| crystal | space group | system | functional | remark | result |
|---|---|---|---|---|---|
| monoclinic Ba<sub>6</sub>Au<sub>3</sub>Sb<sub>2</sub>As | No. 12 | atomic ordering with C2/m symmetry | HSE | - | theoretical E<sub>gap</sub> 1.0 eV |
| monoclinic Mg<sub>2</sub>Pd<sub>5</sub>Ag<sub>3</sub>Au<sub>2</sub> | No. 8 | under 5 GPa | EAM (force field) | - | V/N 16 Å^3/atom |
| cubic ScCu<sub>4</sub>Cd | No. 216 | - | HSE | - | heat of formation -0.2 eV per atom |
| Mn2ZnGa | P4/mmm | - | r²SCAN | - | net magnetic moment μ 1.6 μ_B/atom |
| tetragonal Hg<sub>8</sub>Ge | No. 139 | - | HSE | - | theoretical E<sub>gap</sub> 0.0 eV |
| hexagonal germanium selenide | No. 194 | biaxial ε<sub>∥</sub> = -2.4%, (10-10) plane | DFT-LDA | - | D(E) averaged from about 0.2 eV below to about 0.2 eV above E<sub>F</sub> 0.251 states/eV per atom; average Fermi velocity 5.210 10⁵ m/s; strain-induced change in total energy 8.781 meV/atom; mean biaxial stress (tension positive) -2.890 GPa |
| rhombohedral TiSnZrS<sub>3</sub>Se<sub>3</sub> | No. 146 | - | SCAN0 | - | theoretical E<sub>gap</sub> 1.6 eV |
| hexagonal SrPdAs | No. 187 | fixed BaPdAs cell | r²SCAN | - | bulk elastic modulus 47 GPa |
| YFeCd5 | P4/mmm | on the lattice of YFeIn5 | GGA-PBEsol | - | bulk elastic modulus 62 GPa |
| AlB2-type tantalum diboride | - | +3.6% [11-20] uniaxial strain, lateral dimensions fixed | PET-MAD-S 1.6 (machine-learned potential) | without LO-TO splitting | highest Γ-point phonon frequency 824 cm-1 |
| tetragonal BaZrN<sub>2</sub> | No. 129 | - | TASK | doubtful | electron effective mass 0.34 m_e |
| Ta2CrMn | Fm-3m | - | r²SCAN | - | D(E) averaged from about 0.2 eV below to about 0.2 eV above E<sub>F</sub> 0.783 states/eV per atom; average Fermi velocity 3.835 10⁵ m/s; shear modulus (VRH average) 99.72 GPa; VRH Young's modulus 263.1 GPa; elastic constant C<sub>11</sub> 444.6 GPa; elastic constant C<sub>12</sub> 142.0 GPa |